Calculated properties

- bastnaesite Ce(CO3)F: r2SCAN+U vibrational free energy (50 K) 91 meV/atom, vibrational free energy (100 K) 89 meV/atom, vibrational free energy (200 K) 79 meV/atom, vibrational free energy (298 K) 62 meV/atom, vibrational free energy (600 K) -21 meV/atom, vibrational free energy (1000 K) -184 meV/atom
- MgPSeS2 [C2/m]: r2SCAN+rVV10 vibrational free energy (50 K) 47 meV/atom, vibrational free energy (100 K) 45 meV/atom, vibrational free energy (200 K) 31 meV/atom, vibrational free energy (298 K) 8 meV/atom, vibrational free energy (600 K) -102 meV/atom, vibrational free energy (1000 K) -306 meV/atom